First-principles data

[DFT (r2SCAN)] OsRuFe2P8 [C2/m, no. 12], uniaxial [001] strain of +1%: theoretical lowest direct band-gap energy E_dir = 0.674 eV
[B1WC] wurtzite-stannite Ag2ZnSiS4: theoretical lowest direct band-gap energy E_dir = 2.457 eV; vs expt.: Ag2ZnSiS4 (Pc): optical gap 3.28 eV
[DFT (r2SCAN)] ZnInAsSe [R3m, no. 160], biaxially strained by +1% in the (0001) plane: theoretical lowest direct band-gap energy E_dir = 0.612 eV
[evGW@r²SCAN] KMgBN2 [I-4m2, no. 119]: theoretical lowest direct band-gap energy E_dir = 3.618 eV